r²SCAN+rVV10 run on Si-doped, O-deficient polar orthorhombic Pca2_1 HfO2 with Si on 3.12% of cation sites and uncompensated vacancies on 1.56% of O sites, cell relaxed to zero stress, single Hf31SiO63 SQS, all units switched together via the tetragonal structure finished: V/N_cation at the transition state = 33.01 Å3, calculated band gap E_g (at the transition state) = 2.0 eV
r²SCAN+rVV10 run on HfO2 (polar orthorhombic Pca2₁) doped with Cd on 9.38% of the cation sublattice and charge-balanced by vacancies on 4.69% of O sites, σ = 0, Hf29Cd3O61 SQS (one configuration), homogeneous P reversal through Pbcm, O anions traversing the metal planes (remark: includes an atom's hop to another site) finished: V/N_cation at the transition state = 32.73 Å3, calculated band gap E_g (at the transition state) = 3.5 eV
r²SCAN+rVV10 run on Hf0.5Zr0.5O2 in the polar orthorhombic Pca2_1 phase, (111) film, in-plane biaxial strain +2%, a single quasi-random Hf16Zr16O64 configuration finished: volume per cation = 34.28 Å3, mean anion polar displacement (fluorite reference) = 0.267 Å, mean in-plane stress (tensile positive) = 6.8 GPa
r²SCAN+rVV10 run on polar orthorhombic (Pca21) HfO2 with Al on 6.25% of the cation sites, Si on 3.12% of the cation sites and compensating vacancies on 1.56% of the O sites, stress-free, one quasi-random Hf29Al2SiO63 cell, uniform polarization reversal with oxygen crossing the cation planes, through Pbcm finished: V/N_cation at the transition state = 32.09 Å3, calculated band gap E_g (at the transition state) = 4.0 eV
r²SCAN+rVV10 run on Pca2_1 HfO2:(La,Gd) with 6.25% La and 6.25% Gd on the cation sublattice and 3.12% charge-compensating V_O on the O sublattice, σ = 0, Hf28La2Gd2O62 SQS (one configuration), homogeneous P reversal through Pbcm, O anions traversing the metal planes (remark: 4f levels left out) finished: V/N_cation at the transition state = 33.73 Å3, calculated band gap E_g (at the transition state) = 4.0 eV
r²SCAN+rVV10 run on rock salt-type GaN:Sc (16.7% of cations), zero stress, one Ga40Sc8N48 special quasirandom structure (SQS) finished: volume per cation = 19.37 Å3
r²SCAN+rVV10 run on Hf0.5Zr0.5O2:Ti (Pca2₁, Ti on 6.25% of cation sites), film orientation (111), biaxial strain +3%, one Hf15Zr15Ti2O64 SQS, switching path: uniform, via Pbcm, oxygen through the cation planes finished: V/N_cation at the transition state = 33.82 Å3, calculated band gap E_g (at the transition state) = 3.4 eV
r²SCAN+rVV10 run on zinc blende ZnO with Mg on 58.3% of the cation sites, stress-free, one quasi-random Mg28Zn20O48 cell finished: volume per cation = 23.47 Å3
r²SCAN+rVV10 run on orthorhombic antipolar ZrO2 (space group No. 61, Pbca) containing aluminum on 6.25% of its cation sites and charge-balancing oxygen vacancies on 1.56% of its O sites, ε_xx = ε_yy = -1% referred to the polar phase's (111) plane, this phase's own lowest-energy orientation, one SQS realization, Zr30Al2O63 finished: volume per cation = 33.18 Å3, mean in-plane stress (tensile positive) = -1.3 GPa
r²SCAN+rVV10 run on wurtzite Al0.75Sc0.25N with Hf on 8.33% of the cation sites and C on 8.33% of the anion sites, stress-free, one quasi-random Al32Sc12Hf4C4N44 cell, lowest unconstrained path found for polarization reversal in 48 formula units finished: V/N_cation at the transition state = 23.23 Å3, ratio of lattice constants c/a at the transition state = 1.450, calculated band gap E_g (at the transition state) = 2.4 eV
r²SCAN+rVV10 run on Pca2₁ ZrO2 with Ba on 6.25% and W on 6.25% of the cation sites, zero stress, one Zr28Ba2W2O64 special quasirandom structure (SQS) finished: volume per cation = 35.09 Å3, mean anion polar displacement (fluorite reference) = 0.244 Å
r²SCAN+rVV10 run on tetragonal ZrO2 in P42/nmc with Ce on 12.5% of cation sites, dopants filling adjacent cation planes in sequence, normal to c of the polar phase, σ = 0, Zr28Ce4O64 supercell finished: volume per cation = 34.42 Å3
r²SCAN+rVV10 run on GaN, layered hexagonal, buckling suppressed by constraint, Er dopant on 16.7% of cation sites, zero stress, one Ga40Er8N48 special quasirandom structure (SQS) finished: volume per cation = 23.84 Å3, c-to-a ratio = 1.383
r²SCAN+rVV10 run on Pca2_1 ZrO2:(Al,Ga) with 6.25% Al and 6.25% Ga on the cation sublattice and 3.12% charge-compensating V_O on the O sublattice, 0 GPa, one Zr28Al2Ga2O62 quasirandom supercell, lowest of the unconstrained ferroelectric switching paths found, 32 formula units (remark: the polar phase is strongly distorted; the saddle is unconfirmed) finished: V/N_cation at the transition state = 33.12 Å3, calculated band gap E_g (at the transition state) = 4.0 eV
r²SCAN+rVV10 run on wurtzite AlN with Ca on 4.17% of the cation sites and O on 4.17% of the anion sites, stress-free, one quasi-random Al46Ca2N46O2 cell finished: volume per cation = 21.16 Å3, c-to-a ratio = 1.595, ⟨u⟩ = 0.3831
r²SCAN+rVV10 run on wurtzite AlN with Zn on 6.25% of the cation sites and Mo on 2.08% of the cation sites, stress-free, one quasi-random Al44Zn3MoN48 cell finished: volume per cation = 21.07 Å3, c-to-a ratio = 1.599, ⟨u⟩ = 0.3826